Computed values

With r2SCAN+D4, we obtain for BC2N (No. 25) a conduction-band density of states effective mass of 0.51 m0, a minimum interband spacing to the next-higher band over near-edge electron states of 1.98 eV, a smallest principal value of the conduction-band effective mass tensor of 0.32 m0, an effective electron mass mn* in the direction of largest mass of 1.16 m0, a splitting between the lowest and next conduction bands at the conduction band minimum of 2.03 eV and a hole DOS mass of 0.69 m0.
With r2SCAN+rVV10, we obtain for MgCu2Te2 (No. 164) a conduction-band density of states effective mass of 0.75 m0, a smallest principal value of the conduction-band effective mass tensor of 0.20 m0, an effective electron mass mn* in the direction of largest mass of 0.23 m0, a splitting between the lowest and next conduction bands at the conduction band minimum of 2.12 eV, a hole DOS mass of 3.11 m0 and a hole effective mass in the lightest direction of 0.96 m0.